Computed values

Within r2SCAN+rVV10, K2PdH4 (I4/mmm) is found to have a density of 2.49 g/cm³, an energy above competing phases of -27 meV/atom and a cohesive energy of 2.58 eV/atom.
Within r2SCAN+rVV10, tetragonal Rb2TeBr6 (I4/m) is found to have a density of 4.21 g/cm³, an energy above competing phases of -83 meV/atom and a cohesive energy of 2.64 eV/atom.